Calculated properties

| crystal | system | theory | remark | result |
|---|---|---|---|---|
| aniline adsorbate on the otherwise clean IrO2(110) surface | 0.83 intact molecules per nm² | rev-vdW-DF2 | the thin slab distorts | min. d(N–Ir), adsorbate N to surface Ir 2.13 Å |
| N2 adsorbate on Ir(100) | - | rev-vdW-DF2 | - | minimum bond length from adsorbed-species nitrogen to surface iridium 1.94 Å; length of the N–N bond in the adsorbed state 1.12 Å |